{"compound": "Mn3Pd3Si2Ge", "space_group": "P-6", "method": "WC", "remark": "doubtful: it includes the strain energy of another functional's geometry", "energy relative to the composition-weighted average of MnPdGe and MnPdSi in their P-62m forms [meV/atom]": -6.887}